First-principles data

## Ho2O3 [R-3c, no. 167]
r²SCAN results
formation energy: -3.88 eV per atom
observed: Ho2O3 (Ia-3): formation enthalpy = -3.904 eV/atom

## BaBeSi2Te6 [P1, no. 1]
PBEsol results
formation energy: -0.44 eV per atom

## Ni2P [Fm-3m, no. 225]
PBE results
formation energy: -0.51 eV per atom
observed: Ni2P (P-62m): formation enthalpy = -44.17 kcal/mol (298 K)

## TlScSe2 [P6_3/mmc, no. 194]
r²SCAN results
formation energy: -1.43 eV per atom

## Lu4IrAu3 [Pmm2, no. 25], non-spin-polarized
r²SCAN results
formation energy: -0.94 eV per atom

## Na2Mn3Cl8 [R-3m, no. 166]
PBE results
formation energy: -1.34 eV per atom

## Ca2RhSi2 [C2/m, no. 12]
r²SCAN results
formation energy: -0.76 eV per atom

## Cr3TeBr7 [P3m1, no. 156]
r²SCAN results
formation energy: -0.99 eV per atom

## TiO2 [Fd-3m, no. 227]
r²SCAN results
formation energy: -3.15 eV per atom
observed: TiO2 (rutile, P42/mnm): formation enthalpy = -944 kJ/mol (298 K)

## Mg2SnS4 [Pnma, no. 62]
r²SCAN results
formation energy: -1.16 eV per atom

## YCo2B2C [I4/mmm, no. 139]
PBE results
formation energy: -0.45 eV per atom

## Li5Co3H12 [Im-3m, no. 229]
PBE results
formation energy: -0.24 eV per atom

## 1T-LiTiSe2 [P-3m1]
r²SCAN+rVV10 results
formation energy: -1.43 eV per atom

## NaAlS2 [I-42d, no. 122]
r²SCAN results
formation energy: -1.42 eV per atom

## K2AgBi [P6_3/mmc, no. 194]
r²SCAN+rVV10 results
formation energy: -0.33 eV per atom

## YRhBi [Pnma, no. 62]
r²SCAN results
formation energy: -0.81 eV per atom

## Tl2S [P-3m1, no. 164]
vdW-DF-cx results
formation energy: -0.32 eV per atom
observed: Tl2S (anti-CdI2 type): formation enthalpy = -97 kJ/mol

## Sr4OI6 [P6_3mc, no. 186]
r²SCAN+rVV10 results
formation energy: -2.19 eV per atom

## Cs2PdF6 [Fm-3m, no. 225]
PBE results
formation energy: -2.15 eV per atom

## LiNiCrF6 [R3, no. 146]
r²SCAN results
formation energy: -2.83 eV per atom

## Rb3P [P6_3/mmc, no. 194]
r²SCAN results
formation energy: -0.28 eV per atom

## Ba2NCl [R-3m]
HSE06 results
formation energy: -1.40 eV per atom

## TiRh2Pd2 [Cmmm, no. 65]
r²SCAN results
formation energy: -0.56 eV per atom

## Tl2Np2O7 [C2/m, no. 12]
r²SCAN results
formation energy: -2.45 eV per atom